Computed values

Hf3Zr2MnGaSb2 [Amm2], spins ferromagnetic
functional: r2SCAN meta-GGA
volume: 21.4 Å³/atom